DFT results

With HSE06 ΔSCF on r²SCAN+rVV10 geometries, we obtain for a surface Hf atom (bonded to 6 O, and to F of the adsorbate; 1.1 Å below the adsorbate-free surface's top heavy atom) beside reacted ClF3 (split into ClF2 (on Hf and O) and F (on Hf)) on hydroxylated monoclinic HfO2(001), with 7.6 bridging OH per nm² (coverage 0.95 per nm²) (remark: its lab check passed, but had no case like this; its calibration, in a metal, may not carry over; other products may be lower; less sure for a transition metal in a compound) a Hf 4f7/2 core ionization energy (relative to the vacuum level of the surface with no adsorbate, calibrated using one experimental peak) of 22.10 eV.